Simulation summary

H-terminated Si(001)-(2×1), reaction SiHSiH3(g) + H* → SiH2(SiH3)* (insertion in a surface bond) at a surface Si atom, cell cross-section 2.36 nm² parallel to the surface
functional: r2SCAN+rVV10
remark: not checked against measurements; no saddle was found
barrier height with respect to the start of the path: 0.00 eV

hydroxylated ZrO₂ (monoclinic) (001), 7.5 bridging OH/nm^2, reaction O-H* + Zr(NEtMe)4 → O-Zr(NEtMe)3* + HNEtMe (first ligand exchange), cell cross-section 1.07 nm² parallel to the surface
functional: RPBE//r2SCAN+rVV10
remark: r2SCAN+rVV10 missed its lab check on barriers; crowded by its periodic images
ΔE‡ (from the adsorbed state): 0.06 eV
apparent barrier referenced to separated reactants: 1.69 eV
reverse reaction barrier relative to the adsorbed product state: 0.30 eV